Compound  Space group  Case  Method  Remark  A_iso(¹³⁹La) [MHz]  Anisotropic ¹³⁹La hyperfine coupling constant b (A∥ = a + 2b) [MHz]
monoclinic hafnia  -  complex of substitutional lanthanum on the hafnium site and substitutional lutetium on the hafnium site, charge -1, spin 1/2, about C1 symmetry, nucleus: La with 7 O at 2.24 to 2.45 Å, part of the defect, 2.3 Å from the atom with the most spin  PBEsol on HSE06 geometries  this charge is never the stable one; the isotropic part lacks core polarization  129  58.1
hexagonal lanthana  #164  complex of substitutional nitrogen on the oxygen site and an oxygen-site vacancy, charge 0, spin 1/2, on the O site with 6 La at a mean 2.73 Å and the O site with 4 La at a mean 2.39 Å, about Cs symmetry, nucleus: La with 6 O at 2.30 to 2.74 Å, 5.66 Å from the atom with the most spin  DD-PBE0 on HSE06 geometries  the isotropic part lacks core polarization  106  18.8